With DFT (r2SCAN), we obtain for the NbTaTi2O8 (001) surface (Immm) (slab thickness = 10.1 Å) a magnetic moment of 0.1 μB/atom.
Calculations on a neutral silicon-site vacancy (VSi) (site 1 of 3) in ZnNi3Ca2Si4 (P-4m2) (30-atom host supercell, chemical potentials taken from the elemental phases) with hybrid DFT (HSE06) (remark: doubtful: it includes the strain energy of another functional's geometry) yield a formation energy of 2.0 eV.